{"formula": "Ta substituting for Al at the Σ3 (111)[1-10] symmetric tilt grain boundary in IrAl with the CsCl structure", "case": "Al-site substitution at the loosest site, GB area per solute 0.62 nm²", "xc": "r²SCAN", "remark": "not checked against measurements", "bulk-to-segregation-site energy difference for the solute, substitutional in bulk IrAl as reference (negative = exothermic segregation) [eV]": -2.34}
{"formula": "Co-for-Ir substitution at the coincidence-site-lattice interface of IrAl(110) with O-terminated α-quartz SiO2(0001)", "case": "1.27 nm² of interface per solute atom, surface cell ratio 10:6, relative rotation 0°, residual SiO2 strain 1.4% / -0.6%", "xc": "GGA-PBEsol", "remark": "not checked against measurements; an idealized interface, with no sites tried inside the SiO2; the partner has distorted", "E_seg at the most stable segregation site, relative to a substitutional site in bulk IrAl (negative if bound) [eV]": -0.70}